Compound, Space group, Method, Distance to the next valence band [eV]
Ca4Se3Cl2, No. 12, r²SCAN+rVV10, 0.00
palladium tetrafluoride (PdF4), No. 13, r²SCAN+rVV10, 0.15
LiPb2B5O10, P21/m, r²SCAN, 0.00
LiRh(CO3)2, No. 148, r²SCAN, 0.25
Ruddlesden-Popper K3Zn2F7, -, r²SCAN, 0.00
CaBi2O4, Fdd2, r²SCAN, 1.36
In4Se3S, No. 186, r²SCAN+rVV10, 0.32
C10H12O4S, No. 4, r²SCAN+rVV10, 0.00
NaInCl2F2, No. 13, r²SCAN, 0.21
K2Ba2O3, No. 12, r²SCAN+rVV10, 0.00
Sr3US6, No. 167, r²SCAN+rVV10, 0.08
rhombohedral potassium niobate, No. 160, r²SCAN, 0.02
Bi6MoO12, No. 148, r²SCAN, 0.00
BeCdGe2P4, No. 82, r²SCAN, 0.00
CaY2Se4, No. 63, r²SCAN+rVV10, 0.15
barium hexachloroplatinate (BaPtCl6), No. 166, r²SCAN+rVV10, 0.12